| Compound | Space group | Method | Remark | Highest optical phonon frequency at Γ [cm-1] |
|---|---|---|---|---|
| IrNiGeSi | Pmc2₁, no. 26 | DFT (PBEsol) | without LO-TO splitting | 388 |
| TiMoN (titanium molybdenum nitride) | I4₁md, no. 109 | MACE-MPA-0 (machine-learned potential) | without LO-TO splitting | 528 |
| CdZn₄S₄Se | R3m, no. 160 | Stillinger-Weber (force field) | without LO-TO splitting | 458 |
| PdNiGe (palladium nickel germanide) | Amm2, no. 38 | DFT (PBE) | without LO-TO splitting | 269 |
| ordered Sn₀.₅Si₀.₅O₂ | C2, no. 5 | MACE-MPA-0 (machine-learned potential) | without LO-TO splitting | 1079 |
| ordered Mo₀.₇₅W₀.₂₅Si₂ | Immm, no. 71 | PET-OMAD-S (machine-learned potential) | without LO-TO splitting | 417 |
| PtPdGeSi | Pmn21 | MACE-MPA-0 (machine-learned potential) | without LO-TO splitting | 340 |
| PdPBr | P2₁2₁2₁, no. 19 | PET-OMAD-S (machine-learned potential) | without LO-TO splitting | 372 |
| TiMoCS | P-6m2, no. 187 | PET-OMat-S (machine-learned potential) | without LO-TO splitting | 642 |
| WGeSi | C2/m, no. 12 | PET-OMAD-S (machine-learned potential) | without LO-TO splitting | 392 |
| Pt₂SSeTe₂ | P3m1, no. 156 | DFT (PBEsol) | without LO-TO splitting | 264 |
| FeNi₄ intermetallic | Immm, no. 71 | MEAM (force field) | without LO-TO splitting | 312 |
| InGa₂Sb₃ (indium gallium antimonide) | I-4m2, no. 119 | DFT (PBEsol) | without LO-TO splitting | 208 |
| ordered HfSi₀.₅Sn₀.₅ | P2₁/m, no. 11 | DFT (PBEsol) | without LO-TO splitting | 398 |
| ZnSiN₂ | R3m, no. 160 | MACE-MPA-0 (machine-learned potential) | without LO-TO splitting | 967 |
| MgTiB₄ (magnesium titanium boride) | P6/mmm, no. 191 | PET-MAD-S 1.6 (machine-learned potential) | without LO-TO splitting | 760 |
| RuCoGeSi | P2₁, no. 4 | SevenNet-l3i5 (machine-learned potential) | without LO-TO splitting | 392 |
| CaCdI₄ (calcium cadmium iodide) | P2/m, no. 10 | PET-MAD-S 1.6+D3(BJ) (machine-learned potential) | without LO-TO splitting | 211 |
| Ga₆TeSe₅ | Cm, no. 8 | SevenNet-l3i5+D3(BJ) (machine-learned potential) | without LO-TO splitting | 277 |
| Rb₃PtO₂ (rubidium platinum oxide) | P4₂/mnm, no. 136 | SevenNet-0+D3(BJ) (machine-learned potential) | without LO-TO splitting | 601 |
| NiCuAl intermetallic | P3m1, no. 156 | EAM (force field) | doubtful: it relaxed to a cell whose proportions differ from the given one's by over 8%; without LO-TO splitting | 250 |
| Pb5S4Se | C2/m | DFT (PBE) | without LO-TO splitting | 208 |
| InGaSSe | R3m, no. 160 | DFT-LDA | without LO-TO splitting | 314 |
| Bi₃SbSe₂Te₄ | Cm, no. 8 | SevenNet-0+D3(BJ) (machine-learned potential) | without LO-TO splitting | 162 |
| HfTiGe₂Si₂ | F222, no. 22 | PET-OMat-S (machine-learned potential) | without LO-TO splitting | 354 |
| ordered Ga₀.₂Al₀.₈As | R3m, no. 160 | SevenNet-l3i5 (machine-learned potential) | without LO-TO splitting | 360 |
| Ni₂AsBi | P-6m2, no. 187 | DFT (PBEsol) | without LO-TO splitting | 268 |
| FePdSi₄ (iron palladium silicide) | R-3m, no. 166 | SevenNet-l3i5 (machine-learned potential) | without LO-TO splitting | 408 |
| NbW₂Si₆ (niobium tungsten silicide) | C2/m, no. 12 | DFT (PBE) | without LO-TO splitting | 406 |
| WMoSe2Te2 | Pm | PET-OMat-S+D3(BJ) (machine-learned potential) | without LO-TO splitting | 312 |
| ScTaS₆ (scandium tantalum sulfide) | Pm, no. 6 | SevenNet-l3i5+D3(BJ) (machine-learned potential) | without LO-TO splitting | 538 |
| PtPd₅Si₃ (platinum palladium silicide) | Amm2, no. 38 | DFT (PBE) | without LO-TO splitting | 361 |